Relaxed structures from a DFT study of Se on N's site at the threading edge (a-type) dislocation in GaN (P63mc)

They can include metastable forms and reference structures, such as a clean host or a free molecule. Learned potentials proposed many of the starting structures, and made any amorphous part.

The defect in the dipole's cell (Ga340N339Se, charge +1), relaxed in r2SCAN:
680
Lattice="27.1075 0 -0.0001 1.6682 27.6389 -0.0003 0 0 10.3674" pbc="T T T"
Ga 19.421 0.205 0.002
Ga 22.778 0.184 0
Ga 26.186 0.34 0.001
Ga 16.006 0.391 0.002
Ga 2.493 0.532 0.001
Ga 12.622 0.568 -0.001
Ga 5.89 0.699 0
Ga 9.246 0.716 -0.001
Ga 24.296 8.393 -0.001
Ga 22.719 11.145 0.001
Ga 19.648 11.192 0.001
Ga 25.784 11.218 0
Ga 21.196 13.921 0.004
Ga 24.248 13.931 0.002
Ga 18.195 14.102 0
Ga 22.731 16.617 0
Ga 25.713 16.833 -0.001
Ga 16.783 17.07 0.003
Ga 13.781 17.259 0
Ga 24.151 19.497 0.001
Ga 18.451 19.813 0.015
Ga 27.034 19.849 0.002
Ga 2.971 20.042 0.001
Ga 15.412 19.995 0
Ga 12.326 20.121 0
Ga 6.077 20.15 -0.001
Ga 17.257 22.672 0.001
Ga 22.758 25.042 0.015
Ga 26.245 25.23 0.006
Ga 19.228 25.311 0.018
Ga 2.555 25.436 0.001
Ga 15.863 25.45 0
Ga 5.914 25.587 -0.001
Ga 9.228 25.645 -0.001
Ga 20.28 22.679 0.073
N 21.161 8.386 1.948
N 24.296 8.399 1.947
N 18.037 8.463 1.947
N 27.411 8.508 1.945
N 14.951 8.619 1.943
N 3.345 8.724 1.937
N 11.941 8.836 1.929
N 6.177 9.134 1.892
N 9.127 9.214 1.881
N 19.655 11.211 1.942
N 22.716 11.161 1.941
N 25.772 11.235 1.939
N 1.672 11.441 1.936
N 16.63 11.373 1.941
N 13.638 11.578 1.936
N 4.602 11.762 1.922
N 10.703 11.849 1.917
N 7.642 11.928 1.914
N 21.201 13.946 1.936
N 24.232 13.952 1.932
N 18.21 14.125 1.94
N 27.226 14.155 1.935
N 15.224 14.335 1.94
N 3.076 14.448 1.933
N 12.243 14.548 1.932
N 6.11 14.626 1.929
N 9.192 14.656 1.929
N 22.723 16.642 1.918
N 25.702 16.838 1.929
N 19.777 16.862 1.936
N 16.796 17.092 1.946
N 1.541 17.159 1.939
N 4.573 17.343 1.937
N 13.793 17.28 1.94
N 7.653 17.419 1.937
N 10.74 17.396 1.938
N 24.193 19.452 1.915
N 27.051 19.866 1.94
N 15.394 20.012 1.942
N 2.979 20.052 1.941
N 12.321 20.129 1.944
N 6.079 20.154 1.943
N 9.205 20.18 1.943
N 24.94 22.442 1.943
N 20.296 22.645 1.891
N 28.224 22.677 1.949
N 19.422 0.175 1.97
N 22.773 0.15 1.97
N 26.182 0.302 1.965
N 16.003 0.366 1.964
N 2.489 0.497 1.963
N 12.623 0.539 1.963
N 5.888 0.676 1.968
N 9.244 0.696 1.968
N 17.798 2.945 1.962
N 21.116 2.88 1.961
N 24.43 2.907 1.962
N 0.696 3.044 1.962
N 14.426 3.112 1.96
N 4.114 3.243 1.966
N 11.025 3.304 1.965
N 7.574 3.461 1.979
N 19.509 5.639 1.956
N 22.76 5.616 1.956
N 16.242 5.739 1.957
N 26.031 5.673 1.957
N 2.248 5.824 1.961
N 12.923 5.916 1.958
N 5.664 6.095 1.972
N 9.509 6.19 1.968
N 18.418 19.823 1.954
Se 21.401 20.277 2.02
N 17.229 22.662 1.951
N 4.365 22.826 1.951
N 14.033 22.817 1.952
N 7.601 22.904 1.952
N 10.822 22.9 1.952
N 22.747 24.993 1.987
N 26.244 25.194 1.971
N 19.226 25.294 1.975
N 2.555 25.406 1.961
N 15.861 25.426 1.96
N 5.912 25.565 1.96
N 9.226 25.627 1.96
N 12.529 25.576 1.96
Ga 19.447 2.033 2.591
Ga 22.774 2.01 2.591
Ga 26.146 2.143 2.592
Ga 16.07 2.199 2.592
Ga 2.445 2.333 2.595
Ga 12.685 2.38 2.593
Ga 5.875 2.53 2.598
Ga 9.274 2.555 2.596
Ga 21.128 4.725 2.591
Ga 17.852 4.79 2.59
Ga 24.406 4.752 2.591
Ga 0.62 4.878 2.592
Ga 14.535 4.945 2.589
Ga 4.009 5.074 2.598
Ga 11.149 5.142 2.593
Ga 7.554 5.32 2.634
Ga 19.575 7.478 2.592
Ga 22.734 7.454 2.592
Ga 25.892 7.51 2.592
Ga 1.91 7.645 2.594
Ga 16.437 7.576 2.591
Ga 13.347 7.733 2.59
Ga 4.945 7.858 2.595
Ga 10.355 7.94 2.588
Ga 21.173 10.216 2.594
Ga 24.268 10.229 2.593
Ga 18.093 10.297 2.593
Ga 27.34 10.341 2.592
Ga 15.062 10.459 2.59
Ga 3.246 10.559 2.588
Ga 12.071 10.669 2.584
Ga 6.163 10.93 2.586
Ga 9.156 10.991 2.583
Ga 19.657 13.029 2.595
Ga 22.722 12.975 2.594
Ga 25.787 13.054 2.591
Ga 16.648 13.207 2.59
Ga 1.685 13.272 2.588
Ga 13.662 13.416 2.587
Ga 4.641 13.574 2.588
Ga 7.658 13.722 2.587
Ga 10.69 13.652 2.587
Ga 21.197 15.738 2.601
Ga 24.276 15.747 2.589
Ga 18.199 15.943 2.589
Ga 27.268 15.974 2.59
Ga 15.228 16.172 2.591
Ga 3.112 16.273 2.589
Ga 6.132 16.44 2.589
Ga 12.232 16.37 2.589
Ga 9.19 16.47 2.589
Ga 22.78 18.383 2.602
Ga 25.742 18.638 2.598
Ga 16.826 18.933 2.593
Ga 1.525 18.993 2.593
Ga 13.82 19.112 2.591
Ga 4.558 19.169 2.591
Ga 7.648 19.244 2.589
Ga 10.749 19.223 2.589
Ga 18.79 21.681 2.576
Ga 26.709 21.672 2.591
Ga 15.586 21.842 2.587
Ga 2.793 21.874 2.586
Ga 6.006 21.982 2.587
Ga 9.21 22.011 2.587
Ga 12.403 21.961 2.587
Ga 20.894 24.285 2.592
Ga 24.576 24.261 2.601
Ga 17.496 24.496 2.577
Ga 28.02 24.497 2.591
Ga 4.275 24.656 2.589
Ga 7.583 24.739 2.589
Ga 10.864 24.737 2.588
Ga 14.154 24.651 2.586
Ga 22.758 26.894 2.592
Ga 26.183 27.04 2.592
Ga 19.328 27.105 2.595
Ga 2.495 27.238 2.592
Ga 15.94 27.263 2.59
Ga 5.891 27.405 2.591
Ga 12.569 27.42 2.59
Ga 9.237 27.473 2.591
Ga 7.676 8.431 2.714
Ga 19.713 18.62 2.653
Ga 23.783 21.149 2.709
N 21.129 4.737 4.549
N 17.856 4.803 4.548
N 24.405 4.769 4.549
N 0.616 4.903 4.549
N 14.546 4.959 4.548
N 19.579 7.478 4.539
N 22.733 7.456 4.539
N 25.886 7.511 4.537
N 1.895 7.64 4.532
N 16.449 7.57 4.536
N 13.373 7.717 4.528
N 4.918 7.837 4.523
N 10.398 7.91 4.514
N 7.687 8.141 4.51
N 21.172 10.21 4.535
N 24.271 10.223 4.534
N 18.09 10.284 4.534
N 27.348 10.329 4.531
N 15.058 10.438 4.531
N 3.257 10.542 4.527
N 12.068 10.65 4.523
N 6.183 10.884 4.505
N 9.147 10.953 4.498
N 19.647 13.017 4.532
N 22.724 12.968 4.531
N 25.8 13.043 4.527
N 16.634 13.185 4.531
N 1.701 13.257 4.528
N 13.65 13.395 4.529
N 4.66 13.55 4.52
N 10.679 13.631 4.518
N 7.663 13.701 4.514
N 21.188 15.726 4.525
N 24.279 15.74 4.516
N 18.19 15.924 4.526
N 27.27 15.969 4.528
N 15.224 16.154 4.534
N 3.123 16.254 4.528
N 6.139 16.426 4.526
N 12.225 16.353 4.529
N 9.189 16.457 4.526
N 22.735 18.391 4.508
N 25.68 18.653 4.523
N 16.868 18.915 4.536
N 1.505 18.976 4.534
N 13.833 19.098 4.536
N 4.552 19.159 4.534
N 7.648 19.237 4.534
N 10.752 19.214 4.535
N 18.851 21.627 4.538
N 15.624 21.829 4.548
N 2.78 21.876 4.545
N 6.002 21.986 4.544
N 9.214 22.013 4.543
N 12.418 21.959 4.545
N 19.445 2.048 4.557
N 22.776 2.031 4.556
N 16.078 2.214 4.554
N 26.147 2.175 4.554
N 2.446 2.367 4.557
N 12.689 2.404 4.557
N 5.878 2.553 4.566
N 9.275 2.574 4.566
N 4.006 5.103 4.559
N 11.157 5.164 4.556
N 7.565 5.331 4.59
N 19.797 18.627 4.552
N 23.559 21.247 4.556
N 26.664 21.677 4.551
N 20.939 24.282 4.558
N 24.577 24.287 4.571
N 17.51 24.497 4.551
N 28.013 24.517 4.557
N 4.272 24.675 4.552
N 10.868 24.748 4.55
N 14.164 24.66 4.551
N 7.584 24.754 4.55
N 22.76 26.909 4.567
N 19.344 27.107 4.561
N 26.186 27.074 4.558
N 2.496 27.271 4.555
N 15.946 27.282 4.555
N 5.893 27.431 4.557
N 12.572 27.439 4.556
N 9.239 27.492 4.557
Ga 19.422 0.201 5.187
Ga 22.78 0.183 5.184
Ga 26.189 0.343 5.185
Ga 16.009 0.385 5.188
Ga 2.494 0.534 5.185
Ga 12.624 0.566 5.184
Ga 5.891 0.699 5.184
Ga 9.247 0.716 5.183
Ga 21.115 2.899 5.182
Ga 24.434 2.934 5.181
Ga 17.797 2.967 5.181
Ga 0.699 3.078 5.182
Ga 14.43 3.134 5.181
Ga 4.117 3.279 5.182
Ga 11.026 3.336 5.179
Ga 7.576 3.472 5.182
Ga 19.509 5.646 5.179
Ga 22.759 5.625 5.18
Ga 16.246 5.746 5.176
Ga 26.029 5.686 5.178
Ga 2.244 5.839 5.175
Ga 12.93 5.922 5.169
Ga 5.668 6.117 5.17
Ga 9.5 6.225 5.163
Ga 21.161 8.378 5.183
Ga 24.296 8.392 5.183
Ga 18.037 8.45 5.182
Ga 27.411 8.497 5.182
Ga 14.955 8.598 5.18
Ga 3.343 8.705 5.181
Ga 11.952 8.811 5.176
Ga 6.217 9.077 5.162
Ga 9.108 9.159 5.154
Ga 22.719 11.143 5.186
Ga 19.648 11.188 5.186
Ga 25.784 11.218 5.184
Ga 16.617 11.345 5.182
Ga 1.687 11.421 5.18
Ga 13.629 11.552 5.178
Ga 4.629 11.732 5.174
Ga 10.687 11.819 5.172
Ga 7.647 11.902 5.171
Ga 21.197 13.912 5.191
Ga 24.249 13.929 5.187
Ga 18.185 14.086 5.187
Ga 27.246 14.139 5.182
Ga 15.204 14.308 5.182
Ga 3.102 14.424 5.179
Ga 12.225 14.524 5.179
Ga 6.123 14.608 5.178
Ga 9.187 14.639 5.177
Ga 22.739 16.6 5.19
Ga 19.74 16.773 5.21
Ga 25.708 16.84 5.186
Ga 1.558 17.137 5.182
Ga 16.778 17.067 5.189
Ga 4.584 17.327 5.182
Ga 13.778 17.259 5.184
Ga 7.655 17.408 5.181
Ga 10.733 17.382 5.182
Ga 24.122 19.539 5.168
Ga 18.434 19.818 5.203
Ga 27.026 19.851 5.184
Ga 2.969 20.042 5.185
Ga 15.408 19.993 5.19
Ga 12.324 20.121 5.184
Ga 6.076 20.15 5.183
Ga 9.205 20.176 5.183
Ga 24.9 22.449 5.183
Ga 17.272 22.672 5.193
Ga 28.213 22.686 5.18
Ga 4.363 22.838 5.182
Ga 14.051 22.822 5.185
Ga 7.602 22.913 5.182
Ga 10.828 22.907 5.182
Ga 22.77 25.036 5.196
Ga 26.253 25.238 5.188
Ga 19.237 25.286 5.195
Ga 2.558 25.439 5.185
Ga 15.867 25.446 5.184
Ga 5.916 25.588 5.183
Ga 9.229 25.645 5.183
Ga 12.532 25.594 5.182
Ga 20.364 22.602 5.295
Ga 21.35 19.3 5.366
N 16.014 0.349 7.149
N 26.183 0.303 7.149
N 2.49 0.497 7.147
N 12.627 0.534 7.147
N 17.799 2.941 7.146
N 21.114 2.877 7.145
N 24.43 2.907 7.146
N 0.697 3.044 7.146
N 14.43 3.105 7.145
N 4.114 3.243 7.15
N 11.027 3.302 7.149
N 19.508 5.637 7.14
N 22.759 5.614 7.14
N 16.242 5.737 7.14
N 26.031 5.673 7.141
N 2.249 5.824 7.144
N 12.924 5.912 7.143
N 21.161 8.385 7.132
N 24.296 8.398 7.131
N 18.037 8.461 7.131
N 27.411 8.508 7.128
N 14.95 8.617 7.127
N 3.345 8.724 7.121
N 11.941 8.835 7.113
N 6.177 9.134 7.076
N 9.127 9.213 7.064
N 19.654 11.208 7.126
N 22.716 11.159 7.125
N 25.773 11.234 7.123
N 1.671 11.443 7.121
N 16.628 11.369 7.126
N 13.638 11.577 7.119
N 4.602 11.763 7.106
N 10.702 11.848 7.101
N 7.641 11.928 7.098
N 21.201 13.939 7.121
N 24.236 13.948 7.117
N 18.202 14.116 7.127
N 27.223 14.162 7.119
N 15.222 14.335 7.124
N 3.076 14.449 7.117
N 12.242 14.548 7.116
N 6.11 14.626 7.113
N 9.191 14.656 7.113
N 22.733 16.621 7.1
N 19.755 16.825 7.131
N 25.69 16.855 7.116
N 16.795 17.092 7.13
N 1.538 17.161 7.122
N 4.571 17.343 7.121
N 13.792 17.28 7.124
N 7.652 17.419 7.121
N 10.74 17.396 7.122
N 24.142 19.5 7.081
N 18.43 19.83 7.125
N 27.033 19.867 7.123
N 15.408 20.006 7.13
N 2.971 20.051 7.125
N 12.326 20.128 7.128
N 6.076 20.154 7.127
N 9.206 20.179 7.127
N 20.49 22.482 7.121
N 24.935 22.45 7.146
N 17.283 22.648 7.14
N 28.22 22.676 7.137
N 4.364 22.825 7.136
N 14.051 22.812 7.137
N 7.602 22.903 7.136
N 10.828 22.898 7.136
N 2.555 25.405 7.145
N 15.871 25.416 7.145
N 5.913 25.564 7.144
N 9.228 25.626 7.144
N 12.534 25.573 7.144
N 22.773 0.149 7.154
N 19.423 0.167 7.154
N 5.888 0.675 7.151
N 9.246 0.695 7.152
N 7.574 3.461 7.163
N 5.664 6.095 7.156
N 9.51 6.189 7.152
N 21.357 19.525 7.182
N 22.759 24.991 7.167
N 19.252 25.241 7.152
N 26.246 25.196 7.155
Ga 22.75 18.398 7.741
Ga 18.874 21.641 7.739
Ga 19.446 2.027 7.775
Ga 22.773 2.009 7.775
Ga 26.146 2.143 7.776
Ga 16.075 2.188 7.775
Ga 2.445 2.333 7.779
Ga 12.687 2.376 7.776
Ga 5.876 2.529 7.781
Ga 9.275 2.554 7.78
Ga 21.128 4.723 7.774
Ga 17.852 4.787 7.773
Ga 24.406 4.751 7.774
Ga 0.62 4.878 7.776
Ga 14.537 4.94 7.772
Ga 4.009 5.074 7.781
Ga 11.15 5.14 7.776
Ga 7.554 5.32 7.817
Ga 19.575 7.477 7.776
Ga 22.734 7.453 7.776
Ga 25.892 7.509 7.776
Ga 1.91 7.645 7.777
Ga 16.437 7.574 7.775
Ga 13.347 7.731 7.774
Ga 4.944 7.859 7.778
Ga 10.355 7.939 7.772
Ga 21.172 10.215 7.778
Ga 24.268 10.228 7.777
Ga 18.093 10.295 7.777
Ga 27.341 10.341 7.776
Ga 15.06 10.456 7.774
Ga 3.245 10.56 7.772
Ga 12.071 10.669 7.768
Ga 6.163 10.93 7.77
Ga 9.156 10.991 7.766
Ga 19.655 13.028 7.778
Ga 22.723 12.974 7.777
Ga 25.789 13.053 7.775
Ga 16.644 13.203 7.775
Ga 1.683 13.276 7.771
Ga 13.661 13.416 7.77
Ga 4.64 13.575 7.772
Ga 7.658 13.723 7.77
Ga 10.689 13.652 7.771
Ga 21.196 15.738 7.78
Ga 24.273 15.745 7.779
Ga 18.195 15.941 7.783
Ga 27.259 15.985 7.772
Ga 15.229 16.174 7.773
Ga 3.109 16.274 7.773
Ga 6.131 16.441 7.773
Ga 12.232 16.37 7.773
Ga 9.19 16.471 7.772
Ga 19.796 18.662 7.754
Ga 25.7 18.662 7.771
Ga 16.858 18.935 7.778
Ga 1.512 18.993 7.775
Ga 13.829 19.112 7.774
Ga 4.553 19.169 7.773
Ga 7.648 19.244 7.772
Ga 10.751 19.223 7.773
Ga 26.699 21.672 7.776
Ga 15.617 21.837 7.764
Ga 2.79 21.873 7.771
Ga 6.006 21.982 7.771
Ga 9.213 22.01 7.771
Ga 12.413 21.96 7.77
Ga 20.926 24.227 7.754
Ga 24.577 24.269 7.785
Ga 17.507 24.48 7.764
Ga 28.019 24.497 7.775
Ga 14.16 24.647 7.77
Ga 4.275 24.655 7.773
Ga 7.584 24.738 7.772
Ga 10.866 24.735 7.772
Ga 22.758 26.889 7.775
Ga 26.183 27.041 7.776
Ga 19.34 27.072 7.771
Ga 2.496 27.238 7.776
Ga 15.944 27.255 7.773
Ga 5.891 27.405 7.775
Ga 12.572 27.418 7.774
Ga 9.238 27.472 7.775
Ga 7.676 8.431 7.897
Ga 23.739 21.161 7.862
N 22.776 2.031 9.74
N 19.445 2.05 9.74
N 16.077 2.218 9.736
N 26.146 2.173 9.738
N 2.445 2.366 9.74
N 12.688 2.405 9.74
N 5.877 2.553 9.749
N 9.274 2.574 9.749
N 21.129 4.738 9.732
N 17.855 4.804 9.732
N 24.405 4.769 9.732
N 0.615 4.902 9.733
N 14.546 4.961 9.731
N 4.006 5.103 9.742
N 11.157 5.165 9.74
N 19.579 7.479 9.723
N 22.733 7.457 9.723
N 25.885 7.512 9.721
N 1.895 7.64 9.716
N 16.449 7.571 9.719
N 13.374 7.719 9.712
N 4.918 7.836 9.707
N 10.398 7.91 9.698
N 7.687 8.141 9.694
N 21.171 10.212 9.719
N 24.27 10.224 9.718
N 18.091 10.287 9.718
N 27.348 10.329 9.715
N 15.061 10.442 9.715
N 3.258 10.542 9.71
N 12.069 10.651 9.706
N 6.183 10.884 9.689
N 9.147 10.953 9.681
N 19.649 13.021 9.716
N 22.723 12.971 9.715
N 25.799 13.043 9.712
N 16.642 13.194 9.717
N 1.702 13.256 9.711
N 13.653 13.396 9.713
N 4.661 13.55 9.704
N 10.68 13.631 9.701
N 7.663 13.701 9.698
N 21.19 15.734 9.711
N 24.275 15.742 9.708
N 18.211 15.948 9.724
N 27.274 15.967 9.709
N 15.229 16.156 9.718
N 3.124 16.254 9.711
N 6.14 16.426 9.709
N 12.227 16.353 9.713
N 9.189 16.457 9.709
N 22.777 18.377 9.664
N 25.699 18.648 9.697
N 19.834 18.683 9.699
N 16.88 18.918 9.725
N 1.509 18.976 9.716
N 13.836 19.098 9.72
N 4.553 19.159 9.717
N 7.648 19.237 9.717
N 10.753 19.213 9.718
N 23.467 21.19 9.714
N 18.837 21.625 9.709
N 26.628 21.669 9.737
N 15.619 21.83 9.726
N 2.768 21.875 9.73
N 5.998 21.986 9.727
N 9.212 22.013 9.727
N 12.416 21.959 9.727
N 20.934 24.314 9.719
N 17.51 24.5 9.739
N 28.006 24.513 9.74
N 4.269 24.674 9.736
N 10.867 24.748 9.734
N 14.163 24.661 9.735
N 7.583 24.753 9.734
N 19.34 27.117 9.736
N 26.181 27.067 9.743
N 2.494 27.268 9.739
N 15.945 27.283 9.738
N 5.892 27.43 9.74
N 12.571 27.439 9.74
N 9.239 27.492 9.74
N 7.565 5.331 9.774
N 24.558 24.275 9.757
N 22.759 26.912 9.751
Ga 21.44 19.573 10.104
Ga 9.5 6.226 10.347
Ga 6.217 9.077 10.346
Ga 9.108 9.159 10.337
Ga 21.115 2.901 10.365
Ga 24.434 2.934 10.365
Ga 17.796 2.969 10.365
Ga 0.698 3.077 10.366
Ga 14.429 3.137 10.363
Ga 4.116 3.278 10.366
Ga 11.026 3.337 10.363
Ga 7.576 3.472 10.366
Ga 19.51 5.647 10.363
Ga 22.759 5.625 10.363
Ga 16.246 5.747 10.359
Ga 26.029 5.686 10.362
Ga 2.244 5.838 10.358
Ga 12.93 5.924 10.352
Ga 5.668 6.117 10.354
Ga 21.161 8.38 10.366
Ga 18.037 8.452 10.365
Ga 27.411 8.497 10.366
Ga 14.956 8.601 10.363
Ga 3.343 8.704 10.365
Ga 11.953 8.812 10.359
Ga 1.688 11.42 10.364
Ga 16.62 11.35 10.366
Ga 13.629 11.553 10.361
Ga 4.629 11.732 10.358
Ga 10.687 11.819 10.356
Ga 7.648 11.902 10.355
Ga 27.247 14.137 10.365
Ga 15.206 14.31 10.365
Ga 3.102 14.423 10.363
Ga 12.226 14.525 10.363
Ga 6.124 14.608 10.361
Ga 9.188 14.639 10.361
Ga 19.773 16.837 10.363
Ga 1.56 17.137 10.366
Ga 4.585 17.328 10.365
Ga 7.656 17.408 10.364
Ga 10.734 17.382 10.365
Ga 9.206 20.176 10.366
Ga 24.849 22.432 10.357
Ga 28.195 22.683 10.363
Ga 4.357 22.838 10.365
Ga 14.047 22.822 10.366
Ga 7.6 22.913 10.365
Ga 10.827 22.907 10.365
Ga 12.531 25.594 10.366
